We ran PBE on a sheet of Ga$_{2}$In$_{2}$SeTe$_{5}$ and found that its computed E$_{g}$^dir is 0.367 eV.